First-principles data

crystal; case; functional; remark; result
(0001)-oriented wurtzite Al₀.₆₇Sc₀.₃₃N between short-circuited titanium-terminated TiN(111) electrodes; 8 cation planes thick, ordered alloy with zigzag chains of the rarer cation, at +1% biaxial strain, rock-salt TiN strained to fit the film, abrupt single-domain model, planes counted from the interface that the polarization points away from; r2SCAN+rVV10; not checked against measurements; "out-of-plane polar cation-anion offset in cation plane 7 0.50 Å; out-of-plane polar cation-anion offset in cation plane 8 0.53 Å"
short-circuited metal-insulator-metal stack (metal: V(110), insulator: wurtzite AlN(0001)); 8 cation planes thick, bcc V strained to fit the film, abrupt single-domain model, planes counted from the interface that the polarization points away from; r2SCAN+rVV10; not checked against measurements; "out-of-plane polar cation-anion offset in cation plane 7 0.61 Å; out-of-plane polar cation-anion offset in cation plane 8 0.64 Å"
polar tetragonal (P4mm) BaTiO₃(001) slab between the (001) faces of two short-circuited vanadium electrodes; 16 cation planes thick, ending in TiO2 below and BaO above, bcc V strained to fit the film, abrupt single-domain model, polarized away from the top interface, planes counted from the interface that the polarization points away from; r2SCAN+rVV10; "not checked against measurements; the electrode is strained by up to 5.9%"; "out-of-plane polar cation-anion offset in cation plane 7 0.14 Å; out-of-plane polar cation-anion offset in cation plane 8 0.15 Å; out-of-plane polar cation-anion offset in cation plane 9 0.13 Å; out-of-plane polar cation-anion offset in cation plane 10 0.15 Å; out-of-plane polar cation-anion offset in cation plane 11 0.12 Å; out-of-plane polar cation-anion offset in cation plane 12 0.14 Å"
a shorted capacitor of wurtzite GaN (0001) between Ti(0001) electrodes; 8 cation planes thick, hcp Ti strained to fit the film, single domain, planes counted from the interface that the polarization points away from; r2SCAN+rVV10; "not checked against measurements; an electrode reconstructed; an interface reacted"; "out-of-plane polar cation-anion offset in cation plane 7 0.67 Å; out-of-plane polar cation-anion offset in cation plane 8 -1.34 Å"
wurtzite-phase AlN(0001) film with top and bottom WSi₂(110) electrodes shorted together; 8 cation planes thick, tetragonal WSi2 strained to fit the film, abrupt single-domain model, planes counted from the interface that the polarization points away from; r2SCAN+rVV10; "not checked against measurements; an electrode reconstructed"; "out-of-plane polar cation-anion offset in cation plane 7 0.59 Å; out-of-plane polar cation-anion offset in cation plane 8 0.62 Å"
a shorted capacitor of wurtzite Al0.67Sc0.33N (0001) between Pt(111) electrodes; 8 cation planes thick, ordered alloy with zigzag chains of the rarer cation, fcc Pt strained to fit the film, abrupt single-domain model, with 2/3 N added for each outermost cation at its top interface, polarized toward the top interface, planes counted from the interface that the polarization points away from; r2SCAN+rVV10; not checked against measurements; "out-of-plane polar cation-anion offset in cation plane 7 0.52 Å; out-of-plane polar cation-anion offset in cation plane 8 0.56 Å"
wurtzite-phase Al₀.₆₇Sc₀.₃₃N (0001) layer between two grounded Zr-terminated ZrB₂ (0001) contacts; 8 cation planes thick, ordered alloy with zigzag chains of the rarer cation, AlB2-type ZrB2 strained to fit the film, abrupt single-domain model, planes counted from the interface that the polarization points away from; r2SCAN+rVV10; not checked against measurements; "out-of-plane polar cation-anion offset in cation plane 7 0.54 Å; out-of-plane polar cation-anion offset in cation plane 8 0.51 Å"
polar tetragonal (P4mm) BaTiO₃(001) slab between the (001) faces of two short-circuited aluminum electrodes; 17 cation planes thick, ending in BaO, fcc Al strained to fit the film, abrupt single-domain model, planes counted from the interface that the polarization points away from; r2SCAN+rVV10; "not checked against measurements; an electrode reconstructed"; "out-of-plane polar cation-anion offset in cation plane 7 0.09 Å; out-of-plane polar cation-anion offset in cation plane 8 0.08 Å; out-of-plane polar cation-anion offset in cation plane 9 0.04 Å; out-of-plane polar cation-anion offset in cation plane 10 0.01 Å; out-of-plane polar cation-anion offset in cation plane 11 -0.03 Å; out-of-plane polar cation-anion offset in cation plane 12 -0.08 Å"
(0001)-oriented wurtzite Zn₀.₆₇Mg₀.₃₃O between short-circuited nitrogen-terminated TaN(111) electrodes; thickness 8 cation layers, zigzag-chain ordering of the minority cation, B1-TaN strained to the film's in-plane lattice, single domain, abrupt interfaces, P pointing from the first layer to the last; r2SCAN+rVV10; "not checked against measurements; an electrode reconstructed"; "out-of-plane polar cation-anion offset in cation plane 7 0.62 Å; out-of-plane polar cation-anion offset in cation plane 8 0.63 Å"
short-circuited metal-insulator-metal stack (metal: Cu(111), insulator: wurtzite Al₀.₇₅Sc₀.₂₅N(0001)); single-domain ordered alloy film of 8 cation planes, less abundant cation in zigzag chains, atomically sharp contacts to fcc copper strained to the film, first plane at the interface P points away from; r2SCAN+rVV10; not checked against measurements; "out-of-plane polar cation-anion offset in cation plane 7 0.55 Å; out-of-plane polar cation-anion offset in cation plane 8 0.60 Å"
(001)-oriented ferroelectric KNbO₃ film (P4mm) sandwiched between short-circuited ruthenium-terminated RuAl(001) electrodes; 17 cation-containing layers counted from one interface to the other in the polarization direction, NbO₂ facing the electrodes, RuAl of CsCl type strained into registry with the film, atomically abrupt, monodomain; r2SCAN+rVV10; "not checked against measurements; the electrode is strained by up to 5.8%"; "out-of-plane polar cation-anion offset in cation plane 7 0.11 Å; out-of-plane polar cation-anion offset in cation plane 8 0.06 Å; out-of-plane polar cation-anion offset in cation plane 9 0.11 Å; out-of-plane polar cation-anion offset in cation plane 10 0.06 Å; out-of-plane polar cation-anion offset in cation plane 11 0.11 Å; out-of-plane polar cation-anion offset in cation plane 12 0.06 Å"
slab of hexagonal wurtzite GaN(0001) in contact on both sides with the (0001) surface of short-circuited cobalt electrodes; 8 cation planes thick, hcp Co strained to fit the film, abrupt single-domain model, planes counted from the interface that the polarization points away from; r2SCAN+rVV10; "not checked against measurements; an electrode reconstructed"; "out-of-plane polar cation-anion offset in cation plane 7 0.65 Å; out-of-plane polar cation-anion offset in cation plane 8 0.70 Å"
short-circuited metal-insulator-metal stack (metal: Pt(111), insulator: wurtzite AlN(0001)); 10-cation-layer monodomain film, abrupt interfaces, face-centered cubic platinum strained to match, polarization pointing from the first layer to the last; r2SCAN+rVV10; "not checked against measurements; an electrode reconstructed"; "out-of-plane polar cation-anion offset in cation plane 7 0.59 Å; out-of-plane polar cation-anion offset in cation plane 8 0.59 Å; out-of-plane polar cation-anion offset in cation plane 9 0.59 Å; out-of-plane polar cation-anion offset in cation plane 10 0.63 Å"
short-circuited metal-insulator-metal stack (metal: Au(111), insulator: wurtzite ZnO(0001)); 8-cation-layer monodomain film, abrupt interfaces, face-centered cubic gold strained to match, polarization pointing from the first layer to the last; r2SCAN+rVV10; "not checked against measurements; an electrode reconstructed"; "out-of-plane polar cation-anion offset in cation plane 7 0.61 Å; out-of-plane polar cation-anion offset in cation plane 8 0.66 Å"
short-circuited Mo(110)/Pca2_1-Hf₀.₅Zr₀.₅O₂(001)/Mo(110) heterostructure; 8 cation planes thick, ordered alloy, bcc Mo strained to fit the film, abrupt single-domain model, polarization counted from cubic fluorite, with Ta in place of all the outermost cations and 1/2 O added for each outermost cation at its top interface, polarized away from the top interface, planes counted from the interface that the polarization points away from; r2SCAN+rVV10; not checked against measurements; out-of-plane polar cation-anion offset in cation plane 7 0.27 Å
wurtzite-phase AlN (0001) layer between two grounded Ti-terminated TiB₂ (0001) contacts; 8-cation-layer film, TiB₂ (AlB₂ structure) strained to the film lattice, abrupt monodomain model, polarization pointing from the first layer to the last; r2SCAN+rVV10; not checked against measurements; "out-of-plane polar cation-anion offset in cation plane 7 0.62 Å; out-of-plane polar cation-anion offset in cation plane 8 0.64 Å"